When rhombohedral BaCaZn2 (R3m) is calculated with vdW-DF-cx, the mean density of states in a window of roughly ±0.2 eV centred on EF is 0.837 states/eV per atom and the ⟨vF⟩ is 3.220 10⁵ m/s.
We ran MACE-MPA-0 (machine-learned potential) on BaAl2ZrO6 (R32) and found that its frequency of the lowest Γ-point optical mode (negative values denote imaginary frequencies) is -249.5 cm^-1.
We ran HSE06 on triclinic CuAgCdGeSe2Te2 (P1) (-2% uniaxial strain parallel to [010]) and found that its calculated energy gap is 0.69 eV.
When hexagonal tungsten diselenide (P-6m2) is calculated with MS-PBEl, the conduction-band effective mass is 0.54 m_e.
We ran PET-OMat-S (machine-learned potential) on cubic Ni4AgSe8 (F-43m) and found that its formation energy from the elements is -0.23 eV per atom.
We ran PET-OMat-S (machine-learned potential) on cubic HfTaMn2 (Fm-3m) and found that its E − E(P4/mmm ordering) is 4.255 meV/atom.
We ran HSE06+D3 on trigonal InGaSe2 (P3m1) and found that its calculated energy gap is 1.35 eV.
We ran r2SCAN on orthorhombic Li12As2BiP (Imm2) (-3.6% strain along [010], no Poisson relaxation) and found that its strain energy per atom is 7.601 meV/atom and its uniaxial stress (+ tensile, − compressive) is -3.753 GPa.
We ran HSE06 on Co3PtGe4 (C2/m) and found that its calculated energy gap is 0.00 eV.
When hexagonal La3RhZn3Sn2 (P-62m) is calculated with mBEEF, the mean density of states in a window of roughly ±0.2 eV centred on EF is 0.376 states/eV per atom.
When orthorhombic TaWMo4CuIr (Pmm2) (+2% (010) biaxial strain) is calculated with r2SCAN (remark: doubtful), the strain energy per atom is 19.69 meV/atom.
We ran PBEsol+DMFT on tetragonal MnNi5Cu2 (I4/mmm) (pressure: 8 GPa) and found that its calculated energy gap is 0.00 eV.
When hexagonal Ba3SrTa2O9 (P6_3/m) is calculated with HSE06, the calculated minimum direct energy gap is 5.828 eV.
When monoclinic HfAl2F8 (C2/m) is calculated with SevenNet-0 (machine-learned potential), the volume per atom is 13.8 Å³ per atom.
We ran r2SCAN on cubic VNi7 (Fm-3m) (remark: doubtful) and found that its mean density of states in a window of roughly ±0.2 eV centred on EF is 0.923 states/eV per atom, its near-EF spin polarization is -76.25 % and its largest atomic spin magnetic moment is 0.995 μB.
When tetragonal Ba2GaNbO6 (P4/mmm) (-2.4% uniaxial strain parallel to [100]) is calculated with HSE06, the volume per atom is 13.1 Å³ per atom.
We ran PBEsol on hexagonal La3Zn4Si2 (P-62m) (remark: without LO-TO splitting) and found that its highest Γ-point phonon frequency is 290 cm^-1.
When monoclinic Ni2Se3S (C2/m) ((010) plane strained biaxially by +1.5%, remaining dimensions unchanged) is calculated with LDA, the mean density of states in a window of roughly ±0.4 eV centred on EF is 0.495 states/eV per atom.
We ran PET-MAD-S 1.6+D3(BJ) (machine-learned potential) on C4H15B11Br6Si (P-1) and found that its formation energy from the elements is -0.35 eV per atom.
We ran LDA on Al3P2As (C2/m) (C2/m order) (remark: doubtful: it includes the strain energy of another functional's geometry) and found that its formation energy from the elements is -0.35 eV per atom.
We ran HSEsol on tetragonal Sr4PBiS (I4mm) (pressure: 2 GPa) and found that its calculated minimum direct energy gap is 1.119 eV.
We ran MACE-MPA-0 (machine-learned potential) on rhombohedral Ta6V6PdPt3 (R3) and found that its Hill shear modulus is 92.74 GPa, its aggregate Young's modulus Y (VRH) is 245.3 GPa, its elastic modulus C11 is 352.7 GPa, its elastic modulus C12 is 164.8 GPa, its elastic modulus C13 is 175.0 GPa and its elastic modulus C33 is 337.6 GPa.
When Mg3SnPb2As3Sb3 (Cm) is calculated with r2SCAN, the formation energy from the elements is -0.25 eV per atom.
We ran r2SCAN on Fe2IrRh3Pt3 (Cm) (remark: not the ground state) and found that its net magnetization is 0.93 μ_B/atom.